Relaxed structures from a DFT study of Al on Mg's site in Mg3CdTe4 (P-43m)

They can include metastable forms and reference structures, such as a clean host or a free molecule. Learned potentials proposed many of the starting structures, and made any amorphous part.

A periodic cell (AlCd6Mg17Te24, net moment 1 μB), relaxed in DD-RSH-CAM:
48
Lattice="6.4584 -6.4584 6.4584 6.4584 -6.4584 -6.4584 6.4584 12.9167 0" pbc="T T T"
Te 8.087 -4.834 -4.84
Te 11.274 -1.648 -4.831
Te 8.092 1.619 -4.828
Te 11.26 4.821 -4.829
Mg 9.688 -6.466 -3.244
Al 6.445 -3.238 -3.227
Mg 9.696 -0.007 -3.235
Mg 12.901 3.23 -3.242
Mg 9.657 6.447 -3.236
Te 11.277 -4.828 -1.653
Te 4.812 1.619 -1.655
Te 14.544 4.821 -1.659
Te 8.108 -1.638 -1.633
Te 14.552 -1.645 -1.647
Te 11.277 1.638 -1.643
Te 8.08 4.799 -1.643
Te 11.246 8.075 -1.631
Cd 12.919 -6.466 -0.021
Mg 9.694 -3.244 -0.003
Mg 16.135 -3.24 -0.004
Cd 6.446 -0.006 -0.009
Cd 12.91 -0.011 -0.015
Mg 3.231 3.216 -0.011
Mg 9.679 3.219 -0.007
Mg 16.123 3.225 -0.013
Cd 6.449 6.448 -0.014
Cd 12.911 6.442 -0.009
Mg 9.662 9.685 -0.002
Te 11.265 -8.097 1.614
Te 8.083 -4.825 1.624
Te 4.815 -1.651 1.625
Te 11.281 -1.648 1.63
Te 8.089 1.626 1.629
Te 14.539 1.633 1.628
Te 11.267 4.815 1.631
Te 8.075 8.089 1.631
Mg 9.667 -6.466 3.215
Mg 6.45 -3.238 3.22
Mg 12.91 -3.248 3.218
Mg 9.681 -0.014 3.215
Mg 6.458 3.223 3.218
Mg 12.897 3.218 3.221
Mg 9.677 6.457 3.216
Te 8.094 -1.654 4.811
Te 11.264 1.625 4.814
Te 14.539 4.811 4.806
Te 11.265 8.095 4.813
Cd 12.896 6.447 6.44
